When a Zn-on-Y substitution (ZnY) in C-type Y2O3 (charge +2, spin 3/2, on the Y site with 6 O at a mean 2.28 Å, about C3 symmetry, nucleus: Y with 6 O at 2.22 to 2.33 Å, 2.3 Å from the atom with the most spin, mean of 3 alike) is calculated with PBEsol on HSE06 geometries (remark: a lower, rearranged state exists; the ground state is unsure; the isotropic part lacks core polarization), the A_iso(⁸⁹Y) is 1.98 MHz and the axial component b of the ⁸⁹Y hyperfine tensor (where A∥ = a + 2b) is -0.21 MHz.